DFT results

Nb2VSn in Ama2, #40 was studied in DFT (r2SCAN) (remark: doubtful: it includes the strain energy of another functional's geometry), where its heat of formation equals -0.16 eV atom⁻¹.
Within LAK, Mg3CoSi2O8 in Pmc21, #26 (remark: doubtful: it includes the strain energy of another functional's geometry) is found to have a heat of formation of -2.87 eV atom⁻¹.
Within PBE+D3, Mg2SnSiP4 in I-4, #82 is found to have a heat of formation of -0.41 eV atom⁻¹.
Within DFT-PBEsol, Pd4As3PBr4 in P1 (remark: doubtful: it includes the strain energy of another functional's geometry) is found to have a heat of formation of -0.22 eV atom⁻¹.